Compound, Symmetry, Functional, Result
chalcostibite CuSbS2, Pnma, r2SCAN+rVV10 shifted to the HSE06 gap, refractive index at long wavelengths 3.35; electronic permittivity 11.2; refractive index at 589 nm 4.05; birefringence at long wavelengths 0.137; birefringence at 589 nm 0.211; onset of direct absorption at 1 per μm 1.73 eV
K3ThCl7, "Cm, No. 8", r2SCAN+rVV10 shifted to the HSE06 gap, refractive index at long wavelengths 1.62; electronic permittivity 2.63; refractive index at 589 nm 1.64; birefringence at long wavelengths 0.005; birefringence at 589 nm 0.006; Abbe number 44
LaTiO2N, P1, r2SCAN shifted to the HSE06 gap, refractive index at long wavelengths 2.66; electronic permittivity 7.07; refractive index at 589 nm 3.08; birefringence at long wavelengths 0.159; birefringence at 589 nm 0.378; onset of direct absorption at 1 per μm 2.07 eV
Ra2PdH6, Cmce, r2SCAN shifted to the HSE06 gap, refractive index at long wavelengths 2.21; electronic permittivity 4.88; refractive index at 589 nm 2.41; birefringence at long wavelengths 0.160; birefringence at 589 nm 0.314; Abbe number 5.7
NaLiZnP2O7, C2221, r2SCAN shifted to the HSE06 gap, refractive index at long wavelengths 1.56; electronic permittivity 2.42; refractive index at 589 nm 1.57; birefringence at long wavelengths 0.016; birefringence at 589 nm 0.016; Abbe number 78
LiCu2AsS4, "I-42m, No. 121", r2SCAN shifted to the HSE06 gap, refractive index at long wavelengths 2.77; electronic permittivity 7.66; refractive index at 589 nm 3.46; birefringence at long wavelengths 0.191; birefringence at 589 nm 0.440; onset of direct absorption at 1 per μm 1.81 eV
Ca2AcCuS4, Cmcm, r2SCAN shifted to the HSE06 gap, refractive index at long wavelengths 2.35; electronic permittivity 5.55; refractive index at 589 nm 2.48; birefringence at long wavelengths 0.091; birefringence at 589 nm 0.119; onset of direct absorption at 1 per μm 2.80 eV
Mg3NpO6, "R-3, No. 148", r2SCAN shifted to the HSE06 gap, refractive index at long wavelengths 1.92; electronic permittivity 3.69; refractive index at 589 nm 1.96; birefringence at long wavelengths 0.007; birefringence at 589 nm 0.008; Abbe number 33
HoH2Br, R-3m, r2SCAN+rVV10 shifted to the HSE06 gap, refractive index at long wavelengths 2.26; electronic permittivity 5.11; refractive index at 589 nm 2.41; birefringence at long wavelengths 0.151; birefringence at 589 nm 0.256; onset of direct absorption at 1 per μm 2.73 eV
KBaLaBr6, P-31c, r2SCAN+rVV10 shifted to the HSE06 gap, refractive index at long wavelengths 1.70; electronic permittivity 2.89; refractive index at 589 nm 1.73; birefringence at long wavelengths 0.020; birefringence at 589 nm 0.021; Abbe number 35
Hf2ZrPd4Sb4, "I-42m, No. 121", r2SCAN shifted to the HSE06 gap, refractive index at long wavelengths 4.02; electronic permittivity 16.2; refractive index at 589 nm 5.21; birefringence at long wavelengths 0.039; birefringence at 589 nm 0.187; onset of direct absorption at 1 per μm 1.34 eV
CoGeIrO6, "P-31c, No. 163", r2SCAN+U shifted to the HSE06 gap, refractive index at long wavelengths 3.14; electronic permittivity 9.83; refractive index at 589 nm 3.52; birefringence at long wavelengths 0.497; birefringence at 589 nm 0.103; onset of direct absorption at 1 per μm 1.29 eV